HISS predicts that magnesium replacing aluminum in AlNb₂C MAX phase (substitution level 1/8) has an electronic density of states near the Fermi level (within about 0.4 eV) of 0.285 states/eV per atom.
r2SCAN meta-GGA gives Ti2Mn2Co2GaAl [P-4m2] (remark: doubtful) an electronic density of states near the Fermi level (within about 0.4 eV) of 0.782 states/eV per atom, a degree of spin polarisation around EF of -33.69 % and a maximum atom-resolved spin moment of 3.603 μ_B.
HSEsol+SOC predicts that antimony replacing selenium in a sheet of WNbS₃Se (substitution level 1/6) has an electronic density of states near the Fermi level (within about 0.4 eV) of 0.285 states/eV per atom.
r²SCAN+D4 gives iodine replacing tellurium in rhombohedral ZnSb₂Te [R3m] (substitution level 1/7) a substitution energy E_sub of 0.13 eV.
HSE06 hybrid DFT gives a neutral vacancy on the arsenic sublattice (next to 3 Al, 1 As and 1 In) in orthorhombic ordered In₀.₅Al₀.₅As [Amm2] (48-atom supercell, elemental reference states) (remark: doubtful: it includes the strain energy of another functional's geometry) an E_f of 0.76 eV.
r2SCAN meta-GGA predicts that sulfur replacing oxygen in orthorhombic Sr₃SiO [Pnma] (substitution level 1/8) has a cell parameter a of 7.285 Å, a lattice constant b of 10.22 Å, a cell length c of 7.182 Å, a ⟨d⟩ from the doped site to its 6 NNs of 2.808 Å and a volume change per atom of 4.123 %.
r2SCAN meta-GGA gives LaYC4 [P4/nmm] an atomic volume of 15.6 Å³ per atom.
vdW-DF3-opt2 gives orthorhombic diyttrium tritelluride [Fddd] (remark: doubtful: it includes the strain energy of another functional's geometry) an enthalpy of formation of -1.45 eV per atom.
vdW-DF-cx gives magnesium replacing titanium (site 1 of 2) in tetragonal titanium trialuminide [I4/mmm] (Mg doping level: 12.5%) an electronic density of states near the Fermi level (within about 0.4 eV) of 0.391 states/eV per atom.
MACE-MPA-0 (machine-learned potential) gives PtAlIn3Ga [I212121] a shear sound speed (polycrystalline) of 1.600 km/s and a θD from elastic constants of 189.5 K.
DFT (PBEsol) gives cubic nickel digermanide [Fm3̄m] a lowest optical phonon frequency at Γ (imaginary shown as negative) of 185.2 1/cm.
HISS predicts that a neutral vacancy on the tungsten sublattice in orthorhombic WTaSe₄ [Pmma] (supercell size: 24 atoms) (remark: doubtful: the cells may differ in a second way, such as a distortion that only some of them made, so their differences needn't come from the stated change) has an electronic density of states near the Fermi level (within about 0.4 eV) of 0.212 states/eV per atom.